InAl5P3Sb3 [P3m1, no. 156], (0001) in-plane biaxial strain of -0.8% | HSE06 | calculated band gap 0.3 eV
Ga3Al5As3Sb5 [R3m, no. 160] | r2SCAN0+SOC | calculated band gap 1.0 eV
Sr2AlNbO6 [C2/m], on the lattice of Sr2TiNbO6 | LDA | calculated band gap 3.0 eV
C2H6Cl5SeTa [Cmc2_1, no. 36], under an applied pressure of 1 GPa | HSE06+D3 | calculated band gap 3.2 eV